Within DFT-PBEsol, the monoclinic InGaO$_{3}$ (100) surface (12.7 Å thin film) is found to have a theoretical energy gap of 1.8 eV. Experiment gives bulk InGaO3 (β-Ga2O3 type, C2/m) a band gap of 3.3 eV (approximate).
Within DFT-PBEsol, hafnium oxide [P2$_{1}$2$_{1}$2] is found to have a theoretical max. energy gap near E$_{F}$ of 3.688 eV and a theoretical HOMO-LUMO gap of 3.688 eV. Experimentally, HfO2 (phase not stated) has a band gap of 6.0 eV (gate dielectric).
Within DFT-PBEsol, ZrRuN$_{2}$ [R$\bar{3}$m] is found to have a lattice parameter a of 3.286 Å, a cell length c of 13.26 Å, a ρ of 8.849 g/cc, a mean nearest-neighbor separation of 2.173 Å and a minimum distance between any two atoms of 2.148 Å.
Mg2SiGeO6 [R3] was studied in DFT-PBE, where its bulk modulus B$_{0}$ equals 177 GPa.